First-principles data

crystal, method, gate voltage [V], capacitance-equivalent thickness [nm]
Cl|Ge1Si2Ge2|H at −1% strain with 9×10¹² electrons per cm², r²SCAN, -0.198, 1.64
CH3|Ge4|CN with 11.5×10¹² holes per cm², "Quantum ESPRESSO (PBE, charged gate)", 0.130, 1.72
Cl|Ge5Si1|NC at −2% strain with 6×10¹² electrons per cm², "Our DFT code (LDA, charged gate)", -0.414, 1.66
CH3|Si1Ge3Si1|Cl at +1.5% strain with 15×10¹² electrons per cm², "VASP (PBE, rigid bands)", 2.96, 1.92